Calculated properties

[PET-MAD-S 1.6 (machine-learned potential)] Rb2Pb2PAs [P3m1, #156]: G_VRH = 13.92 GPa, Hill Young's modulus EH = 34.91 GPa, elastic stiffness c11 = 41.87 GPa, elastic stiffness c12 = 16.24 GPa, elastic stiffness c13 = 15.05 GPa, elastic stiffness c33 = 37.10 GPa
[BEEF-vdW] BaNb3O8 [P21/m]: density of states N(E) averaged over approximately EF ± 0.4 eV = 0.245 states/eV per atom
[LDA] Mn7Ru [Im-3m, #229]: calculated band gap = 0.00 eV
[rVV10] C18H15NO2 [P21, #4] (remark: doubtful: the cell isn't fully relaxed): orientationally averaged effective hole mass (harmonic average) = 5.026 m_0